First-principles data

CdBe7S5Se3 (P3m1) by PBEsol → electron effective mass m* 0.50 mₑ